Calculated properties

Q: What does LDA on r²SCAN+rVV10 geometries give for a shorted capacitor of polar (Pca21) HfO2 (001) between Mo(110) electrodes (8 cation planes thick, bcc Mo strained to fit the film, abrupt single-domain model, polarization counted from cubic fluorite, with 1/2 O removed and 1/2 N added for each outermost cation at its top interface) (remark: not checked against measurements; such voltages were far off in lab checks, mostly with the wrong sign)?
A: The built-in voltage (ΦBn,top − ΦBn,bottom)/q at D = 0 is -0.25 V.